Simulation summary

Q: What does r2SCAN+U give for InFeLi$_2$O$_4$ in No. 119?
A: The bulk modulus is 124 GPa.